According to HSE06, the As_Se defect (site 3 of 4) in CsTi₅Se₈ (C2/m) (1 of 16 replaced) has a DOS near EF (about ±0.4 eV) of 0.312 states/eV per atom.